bare RuAl(110), ordered monolayer of the phosphonic acid C6H6F9O3P (R-PO(OH)2 → RPO3H* + ½ H2, R = 1H,1H,2H,2H-perfluorohexyl), 3.19 molecules per nm², 2 per cell by rev-vdW-DF2 (remark: this kind of calculation missed its lab check; r2SCAN+rVV10's magnetism here may be an artefact; such changes were mostly too negative) -> change in work function on coating -0.21 eV